{"formula": "Ba₂Ta₆O₁₅(SeO₃)₂", "sg": "C2/m", "xc": "r²SCAN", "field gradient Vzz (Ba) [×10²¹ V/m²]": 9.72, "field gradient's asymmetry (Ba)": 0.18, "quadrupole coupling size (Ba) [MHz]": 55.5, "highest NQR line (Ba) [MHz]": 27.9, "field gradient Vzz (Se) [×10²¹ V/m²]": -35.4, "field gradient's asymmetry (Se)": 0.02}